crystal, space group, case, theory, result
GaAl3Sb4, P-43m, -, HSEsol, magnetic moment per atom 0.00 Bohr magnetons per atom
La2Mn3CuGe4, P-4m2, -, r2SCAN meta-GGA, heat of formation -0.62 eV per atom
AlTiTaO6, Pc, -, r2SCAN meta-GGA, D_calc 6.29 g/cm³; cohesive energy 6.90 eV per atom
CoInSn, Pnma, (101) surface plane, r2SCAN meta-GGA, γ_surf 0.69 J/m²